Simulation summary

Q: What does Boltzmann equation in r2SCAN give for trigonal Mg2Ta2V2O9 in P-3c1 (temperature: 300)?
A: The mean width of the phonons, as a share of their frequency, at 300 K by the Boltzmann equation in r2SCAN is 1.56 % and the share of the lattice thermal conductivity that is tunnelling between modes at 300 K by the Boltzmann equation in r2SCAN is 4.51 %.

Task: estimate the Boltzmann equation in r2SCAN result for trigonal Y4Mg3In14Sn3N24 in P3 (temperature: 300, grain: 50).
Answer: mean width of the phonons, as a share of their frequency, at 300 K by the Boltzmann equation in r2SCAN 0.60 %, share of the lattice thermal conductivity that is tunnelling between modes at 300 K by the Boltzmann equation in r2SCAN 2.00 % and mean lattice thermal conductivity in r2SCAN at 300 K in grains of 50 nm 4.8 W/(m K)

Task: estimate the Boltzmann equation in r2SCAN result for rhombohedral Cs28HgZn7P14 in R3.
Answer: mean width of the phonons, as a share of their frequency, at 300 K by the Boltzmann equation in r2SCAN 10.78 %

Task: estimate the Boltzmann equation in r2SCAN result for tetragonal CeCmO4 in I4_1/amd (temperature: 300).
Answer: mean width of the phonons, as a share of their frequency, at 300 K by the Boltzmann equation in r2SCAN 2.27 % and share of the lattice thermal conductivity that is tunnelling between modes at 300 K by the Boltzmann equation in r2SCAN 9.21 %

Q: What does Boltzmann equation in r2SCAN give for CaBi2O6 in P42/mnm (temperature: 300, grain: 50)?
A: The mean width of the phonons, as a share of their frequency, at 300 K by the Boltzmann equation in r2SCAN is 1.92 % and the share of the lattice thermal conductivity that is tunnelling between modes at 300 K by the Boltzmann equation in r2SCAN is 3.48 %.

Task: estimate the Boltzmann equation in r2SCAN result for MnGe2O6 in Pnnm (temperature: 300, grain: 20).
Answer: mean width of the phonons, as a share of their frequency, at 300 K by the Boltzmann equation in r2SCAN 0.83 % and share of the lattice thermal conductivity that is tunnelling between modes at 300 K by the Boltzmann equation in r2SCAN 1.82 %

Q: What does Boltzmann equation in r2SCAN give for cubic germanium nitride in I-43d (temperature: 300)?
A: The mean width of the phonons, as a share of their frequency, at 300 K by the Boltzmann equation in r2SCAN is 0.18 %.

Task: estimate the Boltzmann equation in r2SCAN result for cubic Mg4B6O13 in I-43m (temperature: 300).
Answer: mean width of the phonons, as a share of their frequency, at 300 K by the Boltzmann equation in r2SCAN 0.71 %

Q: What does Boltzmann equation in r2SCAN give for monoclinic Ag2CdSnSe4 in P2/m?
A: The mean width of the phonons, as a share of their frequency, at 300 K by the Boltzmann equation in r2SCAN is 8.32 %.

Task: estimate the Boltzmann equation in r2SCAN result for La3Sc2Ga3O12 garnet (temperature: 300).
Answer: mean width of the phonons, as a share of their frequency, at 300 K by the Boltzmann equation in r2SCAN 1.49 %

Q: What does Boltzmann equation in r2SCAN give for monoclinic K2LiAsO4 in P2_1 (temperature: 300)?
A: The mean width of the phonons, as a share of their frequency, at 300 K by the Boltzmann equation in r2SCAN is 8.50 %.

Task: estimate the Boltzmann equation in r2SCAN result for hexagonal BiTa3S6 in P-62m (temperature: 300).
Answer: mean width of the phonons, as a share of their frequency, at 300 K by the Boltzmann equation in r2SCAN 0.73 % and share of the lattice thermal conductivity that is tunnelling between modes at 300 K by the Boltzmann equation in r2SCAN 2.50 %

Task: estimate the Boltzmann equation in r2SCAN result for Tl2Sb2O(PO4)2 in P21/c (temperature: 300).
Answer: mean width of the phonons, as a share of their frequency, at 300 K by the Boltzmann equation in r2SCAN 10.40 %

Task: estimate the Boltzmann equation in r2SCAN result for orthorhombic Be3CoS4 in Pmn2_1 (temperature: 300).
Answer: mean width of the phonons, as a share of their frequency, at 300 K by the Boltzmann equation in r2SCAN 0.41 % and share of the lattice thermal conductivity that is tunnelling between modes at 300 K by the Boltzmann equation in r2SCAN 0.39 %

Q: What does Boltzmann equation in r2SCAN give for orthorhombic Ge24Se5 in Imm2 (temperature: 300)?
A: The mean width of the phonons, as a share of their frequency, at 300 K by the Boltzmann equation in r2SCAN is 1.05 % and the share of the lattice thermal conductivity that is tunnelling between modes at 300 K by the Boltzmann equation in r2SCAN is 4.57 %.

Q: What does Boltzmann equation in r2SCAN+rVV10 give for cubic Sr2AuBi in Fm-3m (temperature: 300)?
A: The mean width of the phonons, as a share of their frequency, at 300 K by the Boltzmann equation in r2SCAN is 12.03 %.